Computed values

* corundum (aluminium oxide), zinc on the aluminum site adjacent to fluorine on the oxygen site (Zn$_\text{Al}$–F$_\text{O}$), charge -1, spin 1/2, about C1 symmetry, nucleus: Al with 5 O at 1.81 to 2.02 Å and 1 F at 2.10 Å, 2.84 Å from the atom with the most spin: HSE06 (remark: this charge is never the stable one; the isotropic part lacks core polarization) smallest-magnitude principal value of the ²⁷Al hyperfine tensor 52.0 MHz, principal ²⁷Al hyperfine coupling of second-largest magnitude 52.2 MHz, largest-magnitude principal value of the ²⁷Al hyperfine tensor 63.9 MHz
* nickel disilicide [Fm$\bar{3}$m, cubic], neutral silicon vacancy (V$_\text{Si}$), rich limits from the elemental reference phases or the onset of spontaneous vacancy formation, neglecting secondary compound phases: RPBE on r2SCAN geometries (remark: not checked against measurements) formation energy in the Ni-rich limit 0.12 eV, formation energy in the Si-rich limit 0.59 eV
* β-ZrF$_{4}$(100) bearing one additional ZrF$_{4}$ unit, reaction Zr* + 4 F* + 3 SiBr4(g) → ZrFBr3(g) + 3 SiFBr3(g) at the added Zr atom (originally bonded to 6 F), lateral cell area of 1.54 nm²: HSE06-D3(BJ)//r2SCAN+rVV10 (remark: r2SCAN+rVV10 missed its lab check on which materials etch) overall reaction energy per atom removed 0.76 eV
* reaction Al(acac)(CH3)2* → Al(CH3)2* + acac* on Al/Cu-terminated η2-CuAl(001) (axes b < c < a), acac: acetylacetonate: harmonic transition-state theory on optB88-vdW//rev-vdW-DF2 (remark: the same calculation in rev-vdW-DF2 missed its lab check on barriers; only an estimate, as no saddle converged) 200 °C forward rate constant, log10(k/s⁻¹) -0.8, 300 °C forward rate constant, log10(k/s⁻¹) 1.9, 400 °C forward rate constant, log10(k/s⁻¹) 3.8, log10(k$_{rev}$/s⁻¹) at 300 °C, per site at unit coverages 8.6, log10 of the fraction of gas-phase collisions with the surface that lead to reaction at 300 °C 0.0
* pristine W(110) after an uptake of 10.6 H atoms nm⁻², recoil ejection of W from the surface, out-of-plane outward kick to W, recoil energy 11.64 eV, surface bonds 10 W-W and 3 W-H, 1.06 Å below the highest atom, 0.85 nm² cell, T 0 K, one MD run: r2SCAN molecular dynamics force on tungsten directed back towards the surface at 16.19 fs 3.79 eV/Å, force on tungsten directed back towards the surface at 31.59 fs 3.54 eV/Å, force on tungsten directed back towards the surface at 48.81 fs 3.56 eV/Å, force on tungsten directed back towards the surface at 70.35 fs 3.83 eV/Å, force on tungsten directed back towards the surface at 94.55 fs 2.51 eV/Å, force on tungsten directed back towards the surface at 125.14 fs 1.86 eV/Å
* gaseous Si(SiH3)F2, name: difluoro(silyl)silicon: binary-encounter-Bethe (BEB) theory on G0W0 levels//ωB97X-D3(BJ) (remark: this method missed its lab check) maximum of the total ionization cross section σ$_{ion}$(E) for electron collisions 9.34 Å²
* ditantalum carbide [P$\bar{3}$m1, trigonal], Ge$_\text{i}$ migration: r2SCAN QTAIM (Bader) net atomic charge of Ge at the saddle point -1.15 e, Ge magnetic moment at the saddle point 0 Bohr magnetons, V$_{rel}$ (saddle point) 23.8 Å3, shortest Ge–Ta separation in the transition-state geometry 2.16 angstrom
* H$_{3}$PO$_{4}$-mediated hydrolytic rupture of the Si-H bond in Si(OSiH$_{3}$)(SiH$_{3}$)$_{2}$-H (aq), a cluster model of the native oxide on Si, plus 3 explicit H2O, etchant conc. 1 M, proceeding associatively: PBE0-D3(BJ)/SMD//B3LYP-D4 (remark: this method missed its lab check) Gibbs free energy of the reactant complex relative to the separated reactants at 25 °C 20.0 kJ/mol, ΔG‡(TS1) vs. separated reactants (Si–O formation, 25 °C) 86.6 kJ/mol, G(first intermediate, adduct) − G(separated reactants) at 25 °C 76.5 kJ/mol, free energy of intermediate 2 (an adduct) with respect to the isolated reactants at 25 °C 85.6 kJ/mol, Gibbs energy of the third transition state relative to the separated reactants (Si-H breaks and 2 H transfers, 25 °C) 92.4 kJ/mol, ΔG of the product complex vs. separated reactants (25 °C) -38.5 kJ/mol